At the DFT-LDA level, TaSi (space group P213) shows a volume per atom of 15.3 Å^3/atom. According to PBEsol+D3(BJ), RbKMg2Sb2 (space group P4mm) has a formation enthalpy of -0.61 eV/atom. At the r2SCAN meta-GGA level, CaNbNO2 (space group P4mm) shows a volume per atom of 13.7 Å^3/atom. According to PET-OMat-S (machine-learned potential), BaRu2C2 (space group I4/mmm) has a volume per atom of 16.9 Å^3/atom.